Computed values

Within r²SCAN, intermetallic In<sub>2</sub>Pb in Fm-3m is found to have a ρ of 7.374 g/cm^3, an average nearest-neighbor distance ⟨d<sub>NN</sub>⟩ of 3.173 angstrom, a lattice constant a of 7.328 angstrom and a mean distance between the indium site and the 4 closest atoms of 3.173 angstrom.
intermetallic Cr<sub>5</sub>PtPdNi<sub>3</sub> in Amm2 was studied in PET-OMat-S (machine-learned potential) (remark: without LO-TO splitting), where its highest Γ-point phonon frequency equals 281 cm-1.
Within GGA-PBEsol, Sr2CaTl2As4 in C2/m is found to have a DOS near E<sub>F</sub> (about ±0.2 eV) of 0.124 states/eV per atom.
intermetallic PtAu in R-3m was studied in r²SCAN, where its DOS near E<sub>F</sub> (about ±0.2 eV) equals 0.539 states/eV per atom and its ⟨v<sub>F</sub>⟩ equals 6.948 10⁵ m/s.
Within HISS, intermetallic FeIr<sub>3</sub> in Pm-3m (constrained to the UIr<sub>3</sub> lattice) is found to have a DOS near E<sub>F</sub> (about ±0.2 eV) of 0.628 states/eV per atom, a spin polarization near the Fermi level of -41.40 % and a largest local magnetic moment (spin contribution) of 3.859 Bohr magnetons.
Within r²SCAN, FrRb2Ag3Sb2 in R-3m is found to have a formation enthalpy of -0.4 eV/atom.
intermetallic SrCuGa in P6<sub>3</sub>/mmc was studied in rev-vdW-DF2, where its DOS near E<sub>F</sub> (about ±0.2 eV) equals 0.813 states/eV per atom.
Within r²SCAN, silver copper sulfide (Ag<sub>3</sub>CuS<sub>2</sub>) in I4<sub>1</sub>/a ((001) in-plane biaxial strain of +1.6%, no out-of-plane cell relaxation) is found to have a conduction-band effective mass of 0.44 m_e.
Within GGA-PBEsol, H<sub>4</sub>Pr<sub>2</sub>Se in R-3m is found to have a formation enthalpy of -1.0 eV/atom.
ordered ZrSe<sub>0.5</sub>S<sub>0.5</sub> in C2/c was studied in GGA-PBEsol, where its lattice constant a equals 7.220 angstrom, its unit cell dimension b equals 11.33 angstrom, its c equals 5.106 angstrom, its ρ equals 6.593 g/cm^3 and its average nearest-neighbor distance ⟨d<sub>NN</sub>⟩ equals 2.643 angstrom.
thallium lithium manganese hydride (Tl<sub>2</sub>LiMnH<sub>6</sub>) in P-3m1 was studied in HSE, where its largest local magnetic moment (spin contribution) equals 1.740 Bohr magnetons.
strontium lanthanum nitride (Sr<sub>5</sub>LaN<sub>4</sub>) in C2/m ((100) plane strained biaxially by +1%) was studied in r²SCAN, where its volume equals 24 Å³ per atom.